DFT results

Al2ScPd2 (C2/m) / PBEsol / mean bond length between the Al site and its 14 nearest neighbours: 3.066 Å